Simulation summary

HfAuAg(100) (space group #129), 6.9 Å slab | HISS+SOC (remark: doubtful: it includes the strain energy of another functional's geometry) | surface energy per unit area: 1.70 J/m²
Sr2Ag2Ge, (010) film, slab thickness of about 12 Å, indexed in the ordered cell, Ag atoms nearest the surface replaced with Cd | HSE06 hybrid DFT | computed electronic band gap: 0.00 eV
TaAs(11-20) (space group #194), 10.0 Å slab | r2SCAN+D3(BJ)-ATM | density of states within about 0.2 eV of the Fermi energy: 0.373 states/eV per atom
Ti8Co7Ir (space group #139) | PET-OMat-S (machine-learned potential) | shear sound speed (polycrystalline): 2.925 km/s | Debye temperature derived from elastic moduli: 408.9 K
NiSi (space group #59) | SevenNet-0 (machine-learned potential) (remark: doubtful: it relaxed to a cell whose proportions differ from the given one's by over 8%) | VRH shear modulus G: 31.95 GPa | Young's modulus E in the Hill approximation: 90.20 GPa | elastic stiffness c11: 164.6 GPa | elastic stiffness c12: 161.5 GPa | elastic stiffness c13: 145.2 GPa | elastic stiffness c33: 376.4 GPa [observed: NiSi (Pnma): Young's modulus 132 GPa (average for polycrystalline thin film)]
HfZrTaTe4Se2 (space group Cm) | PET-OMat-S (machine-learned potential) (remark: doubtful: it includes the strain energy of another functional's geometry) | E_f: -0.83 eV/atom
Li2O (space group #62), phosphorus substituting for oxygen, P doping level: 25% | HISS | computed gap between the highest occupied and lowest unoccupied levels: 0.000 eV
SrMn2C2(100) (space group #139), 5.3 Å slab | DFT (PBEsol) | surface energy per unit area: 2.07 J/m²
RbNpCuS3 (space group #63) | PBEsol+SOC | density of states within about 0.4 eV of the Fermi energy: 0.852 states/eV per atom | largest on-site spin moment: 2.782 μ_B | magnitude of the largest atomic orbital magnetic moment: 2.969 μ_B
YCuS2(100) (space group #62), 13.3 Å slab | SOGGA | electron affinity: 3.62 eV
Sr2NiPt5Ga8 (space group #139), short dopant–dopant distance | r2SCAN meta-GGA | minimum Ni–Ni separation: 2.509 Å
Ag2SiSe3 (space group Cm) | r2SCAN meta-GGA (remark: doubtful: the gap is so narrow that the bands may be crossed or inverted) | computed electronic band gap: 0.09 eV
Ti2InN MAX phase, hafnium substituting for titanium, 1 in every 16 substituted | r2SCAN+SOC | density of states within about 0.4 eV of the Fermi energy: 0.502 states/eV per atom
ZrIr2Pt (space group #123) | HSEsol | density of states within about 0.4 eV of the Fermi energy: 0.352 states/eV per atom
MoRu2, (0001) film, ~13 Å thick, outermost Ru replaced by Co | PBEsol+DMFT | computed electronic band gap: 0.00 eV
Ta3WMo2(100) (space group #65), 9.2 Å slab | HSEsol+SOC (remark: doubtful: it includes the strain energy of another functional's geometry) | surface energy per unit area: 3.05 J/m²